| formula | space group | functional | remark | result |
|---|---|---|---|---|
| SrPr2Al2O7 | I4/mmm | HSE06 hybrid DFT | 4f levels left out | theoretical direct band gap 4.96 eV |
| LiZrPd | P4/nmm | r2SCAN meta-GGA | - | volumetric mass density 6.46 g cm⁻³; signed distance to the hull of all other phases (positive above) -13 meV atom⁻¹; cohesive energy E$_{c}$ 4.25 eV/atom; DOS(E$_{F}$) 0.39 per eV per atom |
| trigonal Li$_{2}$AgSc$_{3}$S$_{6}$ | P31m, No. 157 | HSE06 hybrid DFT | - | theoretical direct band gap 3.38 eV; theoretical band gap in the presence of spin-orbit coupling 2.73 eV |
| BaHfSi3O9 | P-6c2 | r2SCAN meta-GGA | - | enthalpy of formation -3.32 eV/atom |